{"formula": "Pd4AgSn", "case": "(100) film, about 8 Å thick (on the ordered crystal's own axes), with Ni for the outermost Pd", "xc": "GGA-PBEsol", "mean nearest-neighbor separation [Å]": 2.530, "distance between the outermost atomic planes [Å]": 6.353, "first-neighbor distance from a substitutional site to the film's host atoms [Å]": 2.475}
{"formula": "monoclinic Mo4CrTaC4", "sg": "P2/m", "xc": "r²SCAN", "formation energy per atom [eV atom⁻¹]": -0.17}
{"formula": "Nb5Cu", "sg": "P4/mmm", "xc": "SG4", "average DOS within approximately ±0.2 eV of the Fermi level [states/eV per atom]": 1.022}
{"formula": "trigonal MoTiCN", "sg": "P-3m1", "case": "neutral vacant Ti site (next to 6 N), 32 atoms/cell", "xc": "r²SCAN", "average DOS within approximately ±0.4 eV of the Fermi level [states/eV per atom]": 0.403}
{"formula": "B2 AlRh", "sg": "Pm-3m", "case": "substitutional Sc on the Rh site, on 1 of 16 sublattice sites", "xc": "GGA-PBEsol", "average DOS within approximately ±0.4 eV of the Fermi level [states/eV per atom]": 0.371}
{"formula": "tetragonal Ni4Co2FeMn", "sg": "P4mm", "xc": "r²SCAN", "average DOS within approximately ±0.4 eV of the Fermi level [states/eV per atom]": 0.715, "spin polarization near EF [%]": -54.57, "maximum atom-resolved spin moment [μB]": 3.564}
{"formula": "monoclinic Zn5Pd6Fe", "sg": "C2/m", "case": "(100)-oriented surface, thickness t = 13.0 Å", "xc": "PET-OMat-S (machine-learned potential)", "surface formation energy [J m-2]": 1.07}
{"formula": "Ca2Pd3Sn2", "sg": "R3m", "case": "neutral Ca vacancy (13-fold site), 28-atom cell, from the pure elements", "xc": "r²SCAN", "remark": "doubtful: it includes the strain energy of another functional's geometry", "defect formation energy [eV]": 1.37}
{"formula": "monoclinic Al4Mg8Ca", "sg": "C2/m", "case": "neutral Ca self-interstitial, vs. pure elements, 26 atoms/cell", "xc": "revTPSS", "remark": "doubtful: it includes the strain energy of another functional's geometry", "defect formation energy [eV]": 1.93}
{"formula": "orthorhombic Sn2Se3", "sg": "Pnma", "case": "(010)-oriented surface, thickness t = 4.0 Å", "xc": "HSE", "theoretical smallest direct gap [eV]": 2.808}
{"formula": "In3Ga3P2Sb3As", "sg": "P1", "xc": "r²SCAN", "atomic volume [Å^3/atom]": 27.6}
{"formula": "trigonal NbHg2F6", "sg": "P-31m", "xc": "BEEF-vdW", "average DOS within approximately ±0.2 eV of the Fermi level [states/eV per atom]": 0.070}
{"formula": "triclinic In7N6As", "sg": "P1", "case": "neutral vacant In site (site 5 of 7), 28 atoms/cell", "xc": "DFT-LDA", "average DOS within approximately ±0.4 eV of the Fermi level [states/eV per atom]": 0.257}
{"formula": "monoclinic Ge2PtSe2Te2", "sg": "C2/m", "case": "ultrathin sheet, layer number N = 1", "xc": "r²SCAN+rVV10", "electron affinity χ [eV]": 4.68}
{"formula": "scheelite-type ZrSiO4", "case": "substitutional Au on the Zr site, x_Au = 25%", "xc": "TASK", "cell spin magnetic moment [μB]": 0.997, "maximum atom-resolved spin moment [μB]": 0.424}
{"formula": "cubic WTa15", "sg": "Pm-3m", "case": "substitutional Zr on the Ta site (site 1 of 4), on 1 of 30 sublattice sites", "xc": "OFR2", "remark": "doubtful: it includes the strain energy of another functional's geometry", "energy of substitution [eV]": 0.44}
{"formula": "CdHg3Zn4Te8", "sg": "Pmm2", "xc": "r²SCAN+SOC", "theoretical maximum bandgap in the neighbourhood of the Fermi energy [eV]": 0.385, "theoretical HOMO-LUMO gap [eV]": 0.385}
{"formula": "monoclinic InAg2Sr2", "sg": "C2/c", "case": "(100)-oriented surface, thickness t = 10.2 Å", "xc": "PET-MAD-S 1.6 (machine-learned potential)", "surface formation energy [J m-2]": 0.60}
{"formula": "Rh3Ge2", "sg": "P-3m1", "xc": "SG4", "remark": "doubtful", "average DOS within approximately ±0.4 eV of the Fermi level [states/eV per atom]": 0.320}
{"formula": "trigonal GaIr3Sc2", "sg": "P-3m1", "case": "substitutional Sn on the Ga site, on 1 of 6 sublattice sites", "xc": "OFR2", "remark": "doubtful: it includes the strain energy of another functional's geometry", "energy of substitution [eV]": 0.74}
{"formula": "EuRh2Ge2", "sg": "I4/mmm", "case": "(100) surface, 4.1 Å film", "xc": "GGA-PBEsol", "E_vac − EF [eV]": 4.17}
{"formula": "Mg5In4Ga", "sg": "P4/mmm", "xc": "r²SCAN", "average DOS within approximately ±0.4 eV of the Fermi level [states/eV per atom]": 0.348}
{"formula": "monoclinic IrTi4Zr", "sg": "C2/m", "xc": "BEEF-vdW", "average DOS within approximately ±0.4 eV of the Fermi level [states/eV per atom]": 1.198}
{"formula": "In5AlAs6", "sg": "P3m1", "case": "neutral As-on-In antisite (site 5 of 5), 36-atom cell, from the pure elements", "xc": "MACE-MPA-0 (machine-learned potential)", "defect formation energy [eV]": 1.42}
{"formula": "hexagonal GaPd2Mg", "sg": "P6_3/mmc", "case": "substitutional Sn on the Ga site, on 1 of 8 sublattice sites", "xc": "r²SCAN", "unit-cell edge length a [Å]": 4.301, "c-axis length [Å]": 8.373, "average bond length at the dopant site (6 nearest neighbors) [Å]": 2.643, "volumetric strain based on volume per atom [%]": 1.311}
{"formula": "hexagonal Cr2Mo", "sg": "P6_3/mmc", "case": "neutral vacant Cr site (12-fold site), 36-atom cell, Cr-rich growth conditions", "xc": "MACE-MPA-0 (machine-learned potential)", "defect formation energy [eV]": 1.94}
{"formula": "rhombohedral MoW3Nb3Ta", "sg": "R3m", "case": "substitutional Hf on the Ta site, on 1 of 4 sublattice sites", "xc": "r²SCAN", "unit-cell edge length a [Å]": 4.562, "c-axis length [Å]": 22.44, "average bond length at the dopant site (14 nearest neighbors) [Å]": 3.008, "volumetric strain based on volume per atom [%]": 0.520}
{"formula": "HfZrTiPd2Ni2As4", "sg": "Pm", "case": "neutral Hf vacancy, 44-atom cell, from the pure elements", "xc": "r²SCAN+SOC", "remark": "doubtful: it includes the strain energy of another functional's geometry", "defect formation energy [eV]": 3.29}
{"formula": "monoclinic NiRuGeSi", "sg": "P2_1", "case": "(001)-oriented surface, thickness t = 13.9 Å", "xc": "r²SCAN", "surface formation energy [J m-2]": 1.85}
{"formula": "monoclinic ReCa2LiO6", "sg": "C2/m", "xc": "r²SCAN", "theoretical maximum bandgap in the neighbourhood of the Fermi energy [eV]": 2.429, "theoretical HOMO-LUMO gap [eV]": 2.429}
{"formula": "rhombohedral Pb2TlKBr6", "sg": "R3", "case": "substitutional Sb on the Pb site (site 1 of 2), on 1 of 6 sublattice sites", "xc": "r²SCAN", "cell spin magnetic moment [μB]": 1, "maximum atom-resolved spin moment [μB]": 0.435}
{"formula": "orthorhombic Al5GaLa2", "sg": "Amm2", "case": "substitutional Pb on the Ga site, on 1 of 4 sublattice sites", "xc": "GGA-PBEsol", "average DOS within approximately ±0.4 eV of the Fermi level [states/eV per atom]": 0.340}